First-principles data

1. F8 Hg1 Li1 Zn2 in Cmmm: r²SCAN total magnetic moment per atom 0.00 Bohr magnetons per atom
2. Co1 Se6 Ti3 in R-3: r²SCAN total magnetic moment per atom 0.00 Bohr magnetons per atom
3. Ni1 P2 Ru1 Sr1 in I-4m2: r²SCAN total magnetic moment per atom 0.11 Bohr magnetons per atom
4. Nb3 Ta2 Ti3 in Immm: r²SCAN total magnetic moment per atom 0.00 Bohr magnetons per atom
5. Co1 Si3 Y2 in Fmmm: r²SCAN total magnetic moment per atom 0.00 Bohr magnetons per atom
6. Al3 Cu2 Fe1 Hf1 Zr2 in Amm2: r²SCAN total magnetic moment per atom 0.00 Bohr magnetons per atom
7. As2 Ba2 Mn1 O8 in P-1: r2SCAN+U total magnetic moment per atom 0.00 Bohr magnetons per atom
8. F8 Gd1 Li1 U1 in I-4: r2SCAN+U total magnetic moment per atom 0.45 Bohr magnetons per atom
9. Al1 Mn1 S4 Zn1 in Imma: r²SCAN total magnetic moment per atom 0.57 Bohr magnetons per atom
10. Co2 Cr1 Ir1 in P4/mmm: r²SCAN total magnetic moment per atom 0.19 Bohr magnetons per atom
11. Ca2CuRuO6 in P21/c: r2SCAN+U total magnetic moment per atom 0.10 Bohr magnetons per atom
12. Cu3 O18 Sc2 Se6 in P21/c: r²SCAN total magnetic moment per atom 0.00 Bohr magnetons per atom
13. Ni5 Pu1 in P6/mmm: r²SCAN total magnetic moment per atom 0.49 Bohr magnetons per atom
14. Fe1 Li4 O6 Pd1 in C2: r2SCAN+U total magnetic moment per atom 0.33 Bohr magnetons per atom
15. La8Cu7O19 in C2/c: r2SCAN+U total magnetic moment per atom 0.00 Bohr magnetons per atom
16. Mn2Al5 in C2/m: r²SCAN total magnetic moment per atom 0.00 Bohr magnetons per atom
17. K3Ce3CdS8 in C2/m: r2SCAN+rVV10 total magnetic moment per atom 0.07 Bohr magnetons per atom
18. Ba2 Co1 Np1 O6 in Fm-3m: r2SCAN+U total magnetic moment per atom 0.40 Bohr magnetons per atom
19. Ce8 Cr1 S17 in C2/m: r²SCAN total magnetic moment per atom 0.15 Bohr magnetons per atom
20. Mg1 Mo1 Nb1 O6 in P42nm: r2SCAN+U total magnetic moment per atom 0.11 Bohr magnetons per atom
21. CuPdRh2O6 in Cmmm: r²SCAN total magnetic moment per atom 0.26 Bohr magnetons per atom
22. Cr1 Cu1 Ga1 O4 in P4122: r2SCAN+U total magnetic moment per atom 0.29 Bohr magnetons per atom
23. Ir1 Ni2 Rh1 in I-4m2: r²SCAN total magnetic moment per atom 0.00 Bohr magnetons per atom
24. O6 Pu1 Rb1 Sb1 in Imma: r²SCAN total magnetic moment per atom 0.00 Bohr magnetons per atom
25. Al1 Cu1 Mn2 in P4mm: r²SCAN total magnetic moment per atom 0.12 Bohr magnetons per atom
26. Y3Fe2Ga3O12 in Ia-3d: r2SCAN+U total magnetic moment per atom 0.00 Bohr magnetons per atom
27. Ge1 Mn3 Si2 Ti3 in P-62m: r²SCAN total magnetic moment per atom 0.84 Bohr magnetons per atom
28. O24 P7 V6 in P21/m: r2SCAN+U total magnetic moment per atom 0.00 Bohr magnetons per atom
29. Cs4 La3 Pu1 Te8 in R-3m: r2SCAN+rVV10 total magnetic moment per atom 0.31 Bohr magnetons per atom
30. Au1 N1 Sc1 Ti2 in P4/mmm: r²SCAN total magnetic moment per atom 0.00 Bohr magnetons per atom
31. Cr1 Se6 V2 in C2/m: r2SCAN+rVV10 total magnetic moment per atom 0.00 Bohr magnetons per atom
32. Ag3 F2 O1 in Pnma: r²SCAN total magnetic moment per atom 0.00 Bohr magnetons per atom